Simulation summary

Cs3LiV2Cl9 in C2/m, monoclinic by r2SCAN+U+rVV10 -> volume per atom 25 Å^3/atom
Ag3Bi2GeTe6 in C2/m, monoclinic by r2SCAN+rVV10 -> DOS at the Fermi level (SOC included) 0.29 per eV per atom
SrCu2P2 in I4/mmm, tetragonal by DFT-r2SCAN -> L* value 72, a* coordinate in CIELAB color space -1, b* value 2, chroma (C*ab) 2
Ta2VSb in Ama2, orthorhombic by DFT-r2SCAN -> 450 nm reflectance 54 %, 550 nm reflectance 58 %, 633 nm reflectance 58 %, 650 nm reflectance 58 %
BaPd2Au10 in Fmmm, orthorhombic by DFT-r2SCAN -> DOS at the Fermi level (SOC included) 0.29 per eV per atom
Mg3AgGa in C2/m, monoclinic by DFT-r2SCAN -> unscreened plasma frequency 5.94 eV, rms band velocity at the Fermi level 8.83 ×10⁵ m/s, ρλ 13.3 ×10⁻¹⁶ Ω m², minimum plasma frequency 5.43 eV, maximum plasma energy ħω_p 6.55 eV, ρ × λ (best axis) 11.3 ×10⁻¹⁶ Ω m²
Ba8NiPd2 in C2/m, monoclinic by r2SCAN+rVV10 -> worst-axis ρ0λ 77.9 ×10⁻¹⁶ Ω m², current spin polarisation P -17 %
KCu2Cl4 in Fddd, orthorhombic by r2SCAN+U+rVV10 -> mean Bader basin volume V_Bader of K 19.8 Å3, mean Bader basin volume V_Bader of Cu 14.6 Å3, mean Bader basin volume V_Bader of Cl 29.2 Å3
Rh3AuZn4 in Pmmm by DFT-r2SCAN -> Rh-4d N(EF) per eV per Rh atom 0.53, Au-5d N(EF) per eV per Au atom 0.048, Zn-3d N(EF) per eV per Zn atom 0.011
BiPdO3 in P21/m, monoclinic by DFT-r2SCAN -> energy above hull (E_hull) 49 meV per atom, atomization energy per atom 3.88 eV atom⁻¹, calculated density 9.34 g/cm³, ΔEf with SOC -0.804 eV atom⁻¹
Ti3C2As in P63/mmc by DFT-r2SCAN -> shear modulus G 99.4 GPa, E 256 GPa, ν 0.29, calculated density 5.51 g/cm³, bulk modulus under hydrostatic loading 203 GPa, universal elastic anisotropy (AU) 1.1
Mg4NiRh in I422, tetragonal by DFT-r2SCAN -> Mg-site Vzz -2.51 ×10²¹ V/m², asymmetry parameter of the electric field gradient at Mg 0.64, Mg NQCC (absolute value) 12.1 MHz, maximum magnesium nuclear quadrupole resonance (NQR) frequency 3.39 MHz, Ni-site Vzz -8.42 ×10²¹ V/m², asymmetry parameter of the electric field gradient at Ni 0.00